First-principles data

brannerite-type O6ThTi2 by r2SCAN+rVV10 -> formation energy -3.66 eV per atom; vs expt.: formation enthalpy -3.5642 eV/atom (monoclinic (thorutite), 298 K)
monoclinic Au3BiSr2 (P2_1/m, No. 11) by DFT (PBEsol) -> volume 25.5 Å³ per atom
tetragonal OTeZr (001) surface (P4/nmm, No. 129) by DFT (r2SCAN) -> surface energy 0.05 J/m²
tetragonal Ca2OSb2Sr2 (I4/mmm, No. 139) by DFT (r2SCAN) -> lattice thermal conductivity along a at 300 K by the Boltzmann equation in r2SCAN 4.85 W/(m K), lattice thermal conductivity along b at 300 K by the Boltzmann equation in r2SCAN 4.85 W/(m K), lattice thermal conductivity along c at 300 K by the Boltzmann equation in r2SCAN 2.06 W/(m K), free path beyond which half of the heat is carried at 300 K by the Boltzmann equation in r2SCAN 26.3 nm, mean lattice thermal conductivity with one isotope of each element at 300 K by the Boltzmann equation in r2SCAN 3.95 W/(m K), share of the heat-carrying phonons' scattering that is by four-phonon collisions at 300 K by the Boltzmann equation in r2SCAN 18.1 %
β′-As2Te3 (P21/m) by r2SCAN+D4 with independent particles and HSE06's gap -> spread of the onset of absorption between polarisations 0.14 eV, limiting solar efficiency of a film 500 nm thick 21.0 %, electronic permittivity by independent particles 37.38, absorption coefficient at 589 nm 113.81 per μm
Sc2Al (P63/mmc), (21-30) surface by DFT (r2SCAN) -> surface energy 1.42 J/m²
tetragonal Nb5W3 (P4/mmm, No. 123) by Eliashberg theory (on r2SCAN's linear response, with PBEsol's spin-orbit correction) -> product of λ and the phonons' mean square energy in r2SCAN, with any correction for spin-orbit coupling 201 meV², logarithmic mean energy of the phonons that couple in r2SCAN, with any correction for spin-orbit coupling 15.1 meV
A-La2O3 by hybrid DFT (HSE06) -> magnetic moment 0.00 μB per atom
orthorhombic Ca2LaZn (Cmcm, No. 63) by r2SCAN+rVV10 -> shear modulus 13 GPa, Young's modulus 34 GPa
rhombohedral Ca2InO6Ta (02-21) surface (R3, No. 146) by DFT (r2SCAN) -> surface energy 1.41 J/m²
MgCdGe2P4 (I-4), temperature: 300, grain: 20, mass of: Cd, mass: 24.3 by Boltzmann equation in the hybrid HSE06, with Cd's mass set to 24.3 -> mean lattice thermal conductivity at 300 K by the Boltzmann equation in HSE06, with one element's mass changed 24.26 W/(m K), lattice thermal conductivity in its best direction at 300 K by the Boltzmann equation in HSE06, with one element's mass changed 26.53 W/(m K), lattice thermal conductivity in its worst direction at 300 K by the Boltzmann equation in HSE06, with one element's mass changed 23.12 W/(m K), ratio of the best direction's lattice thermal conductivity to the worst's at 300 K by the Boltzmann equation in HSE06, with one element's mass changed 1.15, mean lattice thermal conductivity with one isotope of each element at 300 K by the Boltzmann equation in HSE06, with one element's mass changed 25.45 W/(m K), mean width of the phonons, as a share of their frequency, at 300 K by the Boltzmann equation in HSE06, with one element's mass changed 0.80 %
triclinic In6Mg2Sn (010) surface (P-1, No. 2) by DFT (r2SCAN) -> work function 4.07 eV